| compound | symmetry | theory | result |
|---|---|---|---|
| Sr2LuWO6 | C2/m | r²SCAN+U | energy of formation -3.16 eV/atom |
| LuHfO2N | P21/m | HSE06 | energy of formation -2.87 eV/atom |
| ReLu₂B₆ | Pmma, orthorhombic | r²SCAN | net moment 0.00 μB/atom |
| Bi₃Hf₂Lu₃ | P6₃/mcm, hexagonal | r²SCAN | energy of formation -0.49 eV/atom |